Simulation summary

r²SCAN+rVV10 run on AlHgI₄ (P1̄), (100) surface plane finished: γ_surf = 0.19 J/m²